Compound  Space group  Theory  Remark  Result
YSc₃Al₂N₆  P2/m, no. 10  WC  doubtful: the gap is so narrow that the bands may be inverted  harmonic average of the effective mass of holes over crystal directions 0.295 mₑ
NaAlP₂Se₆  C2, no. 5  DFT (LDA)  -  harmonic average of the effective mass of holes over crystal directions 1.076 mₑ
ZnGa₂Te₂Se₂  C2, no. 5  N12  -  harmonic average of the effective mass of holes over crystal directions 0.232 mₑ; Hill-averaged shear modulus GH 22.67 GPa; aggregate Young's modulus Y (VRH) 56.30 GPa; maximum zone-centre phonon frequency ω_max of the modelled cell 233.7 1/cm; ν_VRH 0.242; longitudinal wave velocity of the polycrystalline aggregate 3.512 km/s
Hf2N2S  I4/mmm  DFT-PBEsol  -  harmonic average of the effective mass of holes over crystal directions 0.649 mₑ; Hill-averaged shear modulus GH 30.60 GPa; aggregate Young's modulus Y (VRH) 85.32 GPa; C11 171.8 GPa; C12 109.8 GPa
KYIn₂I₆  R3, no. 146  DFT-PBEsol  -  harmonic average of the effective mass of holes over crystal directions 0.769 mₑ; Hill-averaged shear modulus GH 2.48 GPa; aggregate Young's modulus Y (VRH) 6.95 GPa; C11 17.90 GPa; C12 14.74 GPa; C13 9.69 GPa
NaIn2Cl3  Immm  EV93  -  harmonic average of the effective mass of holes over crystal directions 0.680 mₑ
ordered Ba₀.₂₅Sr₀.₇₅ClF  I4mm, no. 107  DFT-HSE06  doubtful  harmonic average of the effective mass of holes over crystal directions 1.175 mₑ
ordered Cs₀.₂₅K₀.₂₅Li₀.₅Cl  Cmmm, no. 65  DFT-PBEsol  doubtful  harmonic average of the effective mass of holes over crystal directions 1.377 mₑ